The reaction [C5H4N]* + Ru(dmbd)(CO)3 → [C5H4N]Ru(dmbd)(CO)2* + CO (Ru(dmbd)(CO)3 = tricarbonyl(2,3-dimethylbutadiene)ruthenium) at a full inhibitor layer of pyridine (bound by pyridine → C5H4N* + ½ H2; 4.7 per nm²), less one molecule per cell, on clean Cu(111) (surface cell area 1.48 nm², p = 10 Pa) was studied in transition-state theory on r²SCAN+rVV10 (remark: not checked against measurements; from a constrained structure, not a true saddle; the final products' energy is unknown; with estimated vibrations), where its log₁₀ of the net reaction rate per surface site (s⁻¹) at 150 °C, side reactions ignored equals -41.2, its log₁₀ of the net reaction rate per surface site (s⁻¹) at 250 °C, side reactions ignored equals -34.0 and its log₁₀ of the net reaction rate per surface site (s⁻¹) at 350 °C, side reactions ignored equals -29.1.
Within transition-state theory on r²SCAN+rVV10, one Kr atom in amorphous Si2N2O (at one cell's bottleneck, in a ring of 5 Si, 4 N and 1 O atoms, centred 2.04 Å from the nearest atom of the undisturbed glass, closest contact Kr to Si 2.46 Å) (remark: not checked against measurements; a learned potential made the glass; uncertain by an order of magnitude or more; a real film may be far more permeable) is found to have a common logarithm of that cell's permeation coefficient in mol/(m s Pa) for a dilute gas at 25 °C of -126.5, a common logarithm of that cell's permeation coefficient in mol/(m s Pa) for a dilute gas at 200 °C of -85.2, a common logarithm of that cell's permeation coefficient in mol/(m s Pa) for a dilute gas at 400 °C of -64.3 and a common logarithm of that cell's permeation coefficient in mol/(m s Pa) for a dilute gas at 900 °C of -43.2.
H atom transfer from adsorbed Si3H8 to the Si-terminated NiSi2(111) surface, leaving SiH3SiHSiH3* was studied in harmonic transition-state theory on RPBE//rev-vdW-DF2 (remark: the reactant is unbound in this method, so this means little), where its log10(k_1/s⁻¹), forward step, T = 200 °C equals 6.8, its log10(k_1/s⁻¹), forward step, T = 300 °C equals 7.8 and its log10(k_1/s⁻¹), forward step, T = 400 °C equals 8.5.
Within RPBE//r²SCAN+rVV10, the etch step (*Si)3Si(CH3) + HCl(g) → (*Si)2SiCl(CH3) + *SiH (HCl breaking the Si-Si back bond) on Si(111), with one CH3 on each top Si atom (1.15 nm² cell) (remark: r2SCAN+rVV10 missed its lab check on barriers) is found to have an E(TS) − E(adsorbed reactants) of 2.83 eV, a ΔE‡ measured from the separated reactants of 2.86 eV and a reverse barrier of 0.92 eV.
An O vacancy (charge +1; the missing O was bonded to 1 In, 2 Ga and 1 Zn; nearest metals Ga at 1.9 Å, Ga at 2.1 Å, In at 2.3 Å, Zn at 2.5 Å and Ga at 2.9 Å) in amorphous InGaZnO4 with a low mass density of 4.75 g cm⁻³ was studied in HSE06 on r²SCAN geometries (remark: not checked against measurements; a learned potential made the glass; this form is never the stable one in HSE06), where its standard deviation of the full EPR spectrum due to In, Ga and H hyperfine splittings equals 101.6 mT, its root-mean-square width of the entire electron spin resonance spectrum arising from indium, gallium and hydrogen hyperfine interactions (neglecting the nucleus that broadens it most) equals 31.8 mT and its fractional spin participation ratio in a supercell of approximately 170 atoms equals 0.033.
Within r²SCAN, a Zn atom (with a share of the trapped electrons; neighbours O at 1.92, 2.01 and 2.09 Å; nearest metal In at 2.65 Å; 4.87 Å from the defect) at interstitial H (charge -1; as a hydroxyl; nearest metals In at 2.6 Å, In at 2.8 Å, Zn at 2.8 Å, In at 2.9 Å and Zn at 3.0 Å) in amorphous mixed oxide of indium, gallium and zinc in the atomic proportions 4:2:3 (remark: a learned potential made the glass; it may ionize in a larger cell; metals trap two of the electrons, and in HSE06 such forms are almost never as stable as charge +1) is found to have a sphere-projected s population difference for the same atom (defective minus defect-free) of 0.09.
A B interstitial defect in ordered Hf0.5Zr0.5O2 (P2_1, monoclinic) (alloy with an ordered atomic arrangement) was studied in HSE (remark: a lower state may be missing; a further charge may be stable; this method missed its lab check), where its maximum stable charge state, q_max equals 3 e and its q_min (lowest stable charge state) equals -1 e.
gaseous Ir(NH2)3 (name: triamidoiridium) was studied in binary-encounter-Bethe (BEB) theory on Hartree-Fock orbitals with an ωB97M-V threshold (remark: not checked against measurements; Hartree-Fock's electronic state may differ from DFT's), where its peak electron-impact total ionization cross section (TICS) equals 14.3 Å² and its electron energy at the ionization cross section maximum equals 76 eV.
The reaction Mo(CO)6 → Mo(CO)5* + CO at a full inhibitor layer of methanesulfonic acid (bound by MeSO3H + OH* → CH3SO3* + H2O; 3.6 per nm²), less one molecule per cell, on a-Al2O3 (7.2 OH/nm²) (1.11 nm² supercell) was studied in optB88-vdW//r²SCAN+rVV10 (remark: not checked against measurements; from a constrained structure, not a true saddle; one patch of a glass that a learned potential made; the slab has a lower form), where its transition-state energy referenced to the reactants at infinite separation equals 0.92 eV and its E_TS − E_IS, with the adsorbed state as initial state (IS) equals 1.76 eV.
oxygen-vacancy–nitrogen complex near the interface of an amorphous Al2O3 film on amorphous InGa3Zn2O8 (0.7 Å deep in a-Al2O3, measured from interface 1) was studied in HISS (remark: one site in one model; a lower structure may be missing; includes a wider rearrangement of the stack; not checked against measurements), where its nitrogen binding energy (positive when bound, relative to the free atom) for a charge-conserving reaction at q = +2 equals 1.07 eV and its binding energy of N relative to a free N atom (positive if bound), Fermi level at midgap of amorphous InGa3Zn2O8 equals 1.31 eV.
W (wolfram) (r2SCAN-relaxed structure) was studied in PBEsol + Boltzmann transport with a constant relaxation time (remark: the same calculation in r2SCAN missed its lab check on Hall coefficients for a constant mean free path; the mean Hall coefficient's sign depends on the scattering that is assumed), where its low-field Hall coefficient R_0 at T = 295 K equals 0.408 ×10⁻¹⁰ m³/C.
Ru(0001) with adsorbed cyclo-CH2CH2CH2CH2CH2CH2CHCH was studied in detailed balance with unit sticking on rev-vdW-DF2 (remark: this method missed its lab check on binding energies), where its log10(k_des/s⁻¹) at 200 °C equals -2.1, its log10(k_des/s⁻¹) at 300 °C equals 1.4 and its log10(k_des/s⁻¹) at 400 °C equals 3.9.